Computed values

When ordered Hf0.75Zr1.25Au2In (space group Amm2, no. 38) is calculated with SOGGA11, the calculated band gap is 0.00 eV.